## H-covered Si(001)-2×1 with unrebonded SB steps, reaction Si3H8(g) + H* → SiH3* + Si2H6(g) (exchange with a surface group; the molecule's Si atom gives one of its own H atoms to the leaving group, and takes the surface's) at a surface Si atom at a step's edge, 4.73 nm² cell
r2SCAN+rVV10 results
length of the new Si-Si bond in the product: 2.35 Å
length of the new Si-H bond in the product: 1.49 Å